AMSET without the carriers' screening of phonons (r2SCAN's bands fitted to HSE06's, with spin-orbit coupling) gives As2TeSe2 [C2/m] an AMSET hole drift mobility at T = 600 K of 10 cm² V⁻¹ s⁻¹, a maximum p-type power factor at 600 K from AMSET of 9.7 μW/(cm K²), a thermoelectric power from AMSET for 10¹⁹ holes/cm³ at 600 K of 413 μV K⁻¹, a ZT_max (p-type, T = 600 K, κph assumed) of 0.39, a hole mobility μh at 600 K along the second-highest-mobility axis (AMSET) of 9 cm² V⁻¹ s⁻¹ and a Fröhlich scattering rate for holes in the pristine material at 600 K of 196.4 per ps.